HfZrO4 (space group No. 7), Sr(Hf)-W(Hf) associate, polar orthorhombic phase, Hf and Zr in alternate (001) planes, charge +1, spin 1/2, about C1 symmetry, nucleus: O with 1 Hf at 2.08 Å, 1 O at 2.08 Å, 1 Zr at 2.10 Å and 1 Sr at 2.32 Å, with the most spin by HSE06 (remark: this charge is never the stable one) -> isotropic hyperfine interaction with the oxygen-17 nucleus -55.5 MHz, anisotropic part b of the ¹⁷O hyperfine interaction (A∥ = a_iso + 2b) -96.7 MHz, e²qQ/h for ¹⁷O -10.1 MHz, asymmetry parameter of the electric-field-gradient (EFG) tensor 0.37, local spin population from Voronoi analysis 0.599 electrons, atomic s spin population ρ_s (PAW sphere) 0.011 electrons